DFT results

RPBE//rev-vdW-DF2 gives the reaction HCOOH* → HCO* + OH* on Ru(0001) precovered with 1.3 dmbd per nm² (1.59 nm² cell, dmbd: 2,3-dimethylbutadiene) (remark: the clean surface's cell may differ in width) an E$_{TS}$(covered) − E$_{TS}$(clean), both relative to the gas phase of 0.05 eV. RPBE//rev-vdW-DF2 predicts that the elementary step H$_2$O* → OH* + H* on Rh(111) precovered with 1.9 cyclopentadienyl groups per nm² (1.57 nm² cell) (remark: it binds differently on the clean surface; the clean surface's cell may differ in width) has an E$_{TS}$(covered) − E$_{TS}$(clean), both relative to the gas phase of -0.02 eV. optB88-vdW//rev-vdW-DF2 predicts that the reaction Ir(CH$_2$CHCH$_2$)(CO)$_3$* + O* → Ir(CH$_2$CHCH$_2$)(CO)$_2$* + CO$_2$* on Ir(211) precovered with 7.7 O per nm² (1.82 nm² cell) (remark: the same calculation in rev-vdW-DF2 missed its lab check on clean surfaces' barriers; the barrier may be too high, as the path starts above the reactants' lowest state; a lower path, on which other bonds change too, may exist; the clean surface's cell may differ in width) has an E$_{TS}$(covered) − E$_{TS}$(clean), both relative to the gas phase of 3.36 eV.